Computed values

Formula  Space group  Method  Result
AgMnS2  Cm, #8  r²SCAN  closest Mn–S contact distance 2.35 Å; closest Ag–S contact distance 2.41 Å
Ca6YSe8  Fm-3m, #225  r²SCAN+rVV10  closest Y–Se contact distance 2.86 Å; closest Ca–Se contact distance 2.94 Å
SrCaSn2S4  P2/m  r²SCAN+rVV10  closest Ca–S contact distance 2.88 Å; closest Sn–S contact distance 2.91 Å; closest Sr–S contact distance 2.94 Å
ordered SrIn1.5Ga2Al0.5  P-4m2, #115  r²SCAN  closest In–Ga contact distance 2.66 Å; closest Ga–Al contact distance 2.74 Å; closest Sr–In contact distance 3.52 Å